First-principles data

CaTi(PO4)2 in C2/m, holes in the valence band by r²SCAN + SOC -> Seebeck coefficient at 600 K (doping 1e+18 per cm³) 784 μV/K, Seebeck coefficient at 600 K (doping 1e+19 per cm³) 585 μV/K, Seebeck coefficient at 600 K (doping 1e+20 per cm³) 387 μV/K, Seebeck coefficient at 600 K (doping 1e+21 per cm³) 188 μV/K